Compound & System & Functional & Remark & Result \\
\hline
isolated neutral Pd–Hg atom pair & lowest electronic state found, classical scattering by the repulsive part of the potential, by centre-of-mass energy & scalar-relativistic LDA & not checked against measurements & diffusion cross section at 100 eV 5.58 Å²; diffusion cross section at 300 eV 3.66 Å²; diffusion cross section at 1000 eV 2.11 Å²; diffusion cross section at 3000 eV 1.19 Å² \\
isolated neutral Zn–Hg atom pair & lowest electronic state found, classical scattering by the repulsive part of the potential, by centre-of-mass energy & scalar-relativistic MP2 & not checked against measurements & diffusion cross section at 100 eV 4.78 Å²; diffusion cross section at 300 eV 3.07 Å² \\
isolated neutral Si–Rh atom pair & lowest electronic state found, classical scattering by the repulsive part of the potential, by centre-of-mass energy & scalar-relativistic ωB97M-V & not checked against measurements & diffusion cross section at 100 eV 3.57 Å²; diffusion cross section at 300 eV 2.24 Å²; diffusion cross section at 1000 eV 1.13 Å²; diffusion cross section at 3000 eV 0.545 Å² \\
isolated neutral La–Hf atom pair & lowest electronic state found, classical scattering by the repulsive part of the potential, by centre-of-mass energy & scalar-relativistic ωB97M-V & not checked against measurements & diffusion cross section at 100 eV 5.65 Å²; diffusion cross section at 300 eV 3.68 Å²; diffusion cross section at 1000 eV 2.12 Å²; diffusion cross section at 3000 eV 1.20 Å² \\
isolated neutral Ru–Ir atom pair & lowest electronic state found, classical scattering by the repulsive part of the potential, by centre-of-mass energy & scalar-relativistic CCSD(T) & not checked against measurements & diffusion cross section at 100 eV 4.83 Å² \\
isolated neutral Mg–Ca atom pair & lowest electronic state found, classical scattering by the repulsive part of the potential, by centre-of-mass energy & scalar-relativistic MP2 & not checked against measurements; less sure, as one determinant describes the pair poorly & diffusion cross section at 100 eV 3.27 Å²; diffusion cross section at 300 eV 1.63 Å²; diffusion cross section at 1000 eV 0.722 Å²; diffusion cross section at 3000 eV 0.305 Å² \\
isolated neutral K–Pb atom pair & lowest electronic state found, classical scattering by the repulsive part of the potential, by centre-of-mass energy & scalar-relativistic MP2 & not checked against measurements & diffusion cross section at 100 eV 5.04 Å²; diffusion cross section at 300 eV 3.01 Å²; diffusion cross section at 1000 eV 1.60 Å² \\
isolated neutral P–Fe atom pair & lowest electronic state found, classical scattering by the repulsive part of the potential, by centre-of-mass energy & scalar-relativistic CCSD(T) & not checked against measurements; a point of its curve is missing & diffusion cross section at 100 eV 2.90 Å²; diffusion cross section at 300 eV 1.77 Å²; diffusion cross section at 1000 eV 0.876 Å²; diffusion cross section at 3000 eV 0.403 Å² \\
isolated neutral B–Y atom pair & lowest electronic state found, classical scattering by the repulsive part of the potential, by centre-of-mass energy & scalar-relativistic Hartree-Fock & not checked against measurements & diffusion cross section at 100 eV 2.47 Å²; diffusion cross section at 300 eV 1.36 Å²; diffusion cross section at 1000 eV 0.599 Å²; diffusion cross section at 3000 eV 0.248 Å² \\
isolated neutral Si–Xe atom pair & lowest electronic state found, classical scattering by the repulsive part of the potential, by centre-of-mass energy & scalar-relativistic ωB97M-V & not checked against measurements & diffusion cross section at 100 eV 4.64 Å²; diffusion cross section at 300 eV 2.61 Å²; diffusion cross section at 1000 eV 1.29 Å²; diffusion cross section at 3000 eV 0.608 Å² \\
isolated neutral Cl–Cs atom pair & lowest electronic state found, classical scattering by the repulsive part of the potential, by centre-of-mass energy & scalar-relativistic ωB97M-V & not checked against measurements & diffusion cross section at 100 eV 4.99 Å²; diffusion cross section at 300 eV 2.92 Å²; diffusion cross section at 1000 eV 1.42 Å²; diffusion cross section at 3000 eV 0.680 Å² \\
isolated neutral Sc–Ni atom pair & lowest electronic state found, classical scattering by the repulsive part of the potential, by centre-of-mass energy & scalar-relativistic ωB97M-V & not checked against measurements & diffusion cross section at 100 eV 2.98 Å²; diffusion cross section at 300 eV 1.83 Å²; diffusion cross section at 1000 eV 1.00 Å²; diffusion cross section at 3000 eV 0.508 Å² \\
isolated neutral Na–Te atom pair & lowest electronic state found, classical scattering by the repulsive part of the potential, by centre-of-mass energy & scalar-relativistic PBE0 & not checked against measurements; the basis may hold a barely bound electron too tightly & diffusion cross section at 3000 eV 0.514 Å² \\
an isolated pair of neutral Br and Zr atoms & lowest electronic state found, classical scattering by the repulsive part of the potential, by centre-of-mass energy & scalar-relativistic r²SCAN & not checked against measurements & diffusion cross section at 100 eV 4.84 Å²; diffusion cross section at 300 eV 2.95 Å²; diffusion cross section at 1000 eV 1.54 Å²; diffusion cross section at 3000 eV 0.815 Å² \\
isolated neutral Rb–Ru atom pair & lowest electronic state found, classical scattering by the repulsive part of the potential, by centre-of-mass energy & scalar-relativistic CCSD(T) & not checked against measurements & diffusion cross section at 100 eV 4.68 Å²; diffusion cross section at 300 eV 3.02 Å²; diffusion cross section at 1000 eV 1.68 Å²; diffusion cross section at 3000 eV 0.873 Å² \\
an isolated pair of neutral V and Lu atoms & lowest electronic state found, classical scattering by the repulsive part of the potential, by centre-of-mass energy & scalar-relativistic LDA & not checked against measurements & diffusion cross section at 100 eV 3.86 Å²; diffusion cross section at 300 eV 2.51 Å²; diffusion cross section at 1000 eV 1.45 Å²; diffusion cross section at 3000 eV 0.782 Å² \\